| compound | space group | system | theory | remark | result |
|---|---|---|---|---|---|
| RbCa7W7ReO32 | No. 81 | - | r2SCANh | - | magnetization M 0.00 μB per atom |
| Mg3AsN | No. 74 | - | r2SCANh | - | magnetization M 0.00 μB per atom |
| Sr4Zn3Si20 | No. 223 | - | r2SCAN meta-GGA | - | ΔE_f -0.20 eV per atom |
| Ag15Cd8ZnGe7BSe32 | No. 1 | - | HSEsol | - | magnetization M 0.00 μB per atom |
| V | Im-3m | no spin | r2SCAN meta-GGA | - | ΔE_f 0.00 eV per atom |
| CaTbPd2P2 | No. 194 | (0001)-oriented surface | the study of adsorption in HSE06+D4 (starting from r2SCAN's structures) | - | adsorption energy ΔE_H calculated with HSE06+D4 -0.58 eV; CO adsorption energy (HSE06+D4) -0.68 eV; HSE06-D4 adsorption energy of H relative to that of CO 0.10 eV |
| Ti2Nb3O7(PO4)3 | No. 13 | - | r2SCAN meta-GGA | - | modulus of elasticity in shear 72 GPa; modulus of elasticity in tension 179 GPa |
| Ni5Zn6Ga2 | No. 217 | - | r2SCAN meta-GGA | - | magnetization M 0.00 μB per atom |
| Ni4Hg2Ga3 | No. 139 | - | r2SCAN meta-GGA | - | ΔE_f -0.18 eV per atom |
| HfZr3SnB2N2 | No. 186 | (10-12)-oriented surface | GGA-PBEsol | - | surface formation energy 2.23 J m-2 |
| Sc2Co3Ga | P-3m1 | (10-12) surface | RPBE | on (10−12) | RPBE energy barrier for dissociative chemisorption of N2(g) 0.00 eV |
| Na2HfTe3 | C2/m | - | r2SCAN+rVV10 | - | calculated density 5.76 g cm⁻³; energy above the convex hull of competing phases -50 meV per atom; cohesive energy per atom 3.84 eV per atom |
| LaNiIn | Pnma | (101) surface | RPBE | on (101), next to La and Ni | RPBE energy barrier for N2 dissociation from the molecularly adsorbed state 0.71 eV; RPBE transition-state energy for N2 dissociation -0.17 eV; RPBE dissociative adsorption energy of N2 (adjacent fragments) -1.12 eV |
| KCuIn2O4 | P-3m1 | - | HSEsol | - | ΔE_f -1.47 eV per atom |
| CsBa4O4 | No. 63 | - | r2SCAN+rVV10 | - | magnetization M 0.00 μB per atom |
| RbCuAu4 | No. 65 | - | r2SCAN meta-GGA | - | magnetization M 0.00 μB per atom |